Calculated properties

SOF⁺ + O + 2e⁻ channel in electron ionization of gaseous SO2F
functional: B2GP-PLYP-D3(BJ)//ωB97X-D3(BJ)
remark: not checked against measurements
thermochemical threshold at 0 K: 13.36 eV

loss of one H atom from adsorbed PH2 to the Co(0001) surface, leaving PH* and H*
functional: rev-vdW-DF2
remark: the saddle is mainly another motion than the bond's breaking
breaking P-H bond distance at the TS: 1.46 Å
TS imaginary mode frequency with a frozen slab (absolute value): 164 1/cm
net Bader charge on the adsorbate in the activated complex: -0.15 e
zero-point vibrational energy correction to the forward reaction barrier: 0.05 eV

H_i close to the Si(111)–SiO2 boundary, 1.2 Å deep in the amorphous SiO2 measured from interface #2, number of bonds: 1 to O for charge +1 e, 1 to Si for charge -1 e
functional: hybrid DFT (HSE06)
remark: one site in one model; this method missed its lab check; includes rebonding
configuration-coordinate difference ΔQ between the +1 and -1 charge states: 8.1 amu^½ Å

dissociative ionization of gaseous GaCl2(NH3) into GaCl(NH3) + Cl⁺ + 2 e⁻ by electron impact
functional: CCSD(T)//ωB97X-D3(BJ)
remark: not checked against measurements
thermochemical threshold at 0 K: 15.44 eV

IrAl [Pm-3m], free-standing [111] NW (diameter 0.57 nm), 10-atom Al5Ir5 repeat unit
functional: DFT (r2SCAN)
remark: not checked against measurements
E − E_bulk per atom at 0 K: 1.629 eV/atom
energy relative to bulk, normalised to the nominal surface area (T = 0 K): 2.79 J/m2

Mo [Im-3m]
functional: PBEsol + non-self-consistent spin-orbit coupling on rescaled r2SCAN geometries
bulk electronic density of states at EF: 0.583 states/(eV atom)

As dangling bond (backed by two Ga and one As) with added H near the interface of Al2O3 on As-terminated GaAs(001), 1.2 Å deep in GaAs, measured from interface 2, its As-terminated (001) bottom face adjoining Al2O3
functional: hybrid DFT (HSE06)
remark: one site in one model
total spin magnetisation in charge state 0: 0.00 μ_B

coincidence interface of Rh(111) with Ti(0001), 16:13 interface supercell, azimuthal rotation 13.9°, misfit strain of 1.6% and 1.6% taken up by Ti
functional: r2SCAN+rVV10
remark: not checked against measurements; an idealized interface
work of separation between the interfacial Rh layer and the rest of the Rh: 4.00 J/m2

a-InGaZnO4 (low density, 4.75 g/cc), O atom (bonded to 2 In and 1 Ga at 1.80 to 2.29 Å), quenched, defect-free, sample ID 6
functional: DFT (r2SCAN)
remark: such values missed their lab check; a learned potential made the glass
nuclear quadrupole coupling constant C_Q of ¹⁷O: -5.04 MHz
quadrupole asymmetry parameter η: 0.68

ZrNiGa [P-62m]
functional: LAK
remark: not checked against measurements; the lattice has imaginary phonons at 295 K in one or more functionals
specific Sharvin conductance, (0001) plane: 0.572 ×10¹⁵ S/m²
specific Sharvin conductance, (10-10) plane: 0.0722 ×10¹⁵ S/m²
specific Sharvin conductance, (11-20) plane: 0.0731 ×10¹⁵ S/m²
specific Sharvin conductance, (10-11) plane: 0.495 ×10¹⁵ S/m²
orientation-averaged ballistic conductance per unit area: 0.294 ×10¹⁵ S/m²

a-Al2O3 between molybdenum (110) contacts, Mo atom (bonded to 1 O at 2.41 Å and 10 Mo at 2.60 to 3.25 Å; in the electrode's outer plane) in a stack
functional: r2SCAN ΔSCF
remark: atoms' shifts narrowly missed their lab check; one small model of the interface; the stack has a lower, rebuilt form
binding energy of the molybdenum 3d5/2 core level from the Fermi energy, calibrated using one experimental line: 228.04 eV
ΔBE (Mo 3d, vs. electrode-interior mean): -0.03 eV

the reaction SiFI* → SiF* + I* on Si-terminated tetragonal WSi2(112)
functional: harmonic transition-state theory on optB88-vdW//rev-vdW-DF2
remark: the same calculation in rev-vdW-DF2 missed its lab check on barriers; the saddle is mainly another motion than the bond's breaking
base-10 logarithm of the forward reaction rate constant in s⁻¹ at 200 °C: 11.5
base-10 logarithm of the forward reaction rate constant in s⁻¹ at 300 °C: 11.6
base-10 logarithm of the forward reaction rate constant in s⁻¹ at 400 °C: 11.7